Q: What does HSE06 give for Zr2BO8P [I-4m2, tetragonal]?
A: The calculated bandgap energy is 5.17 eV.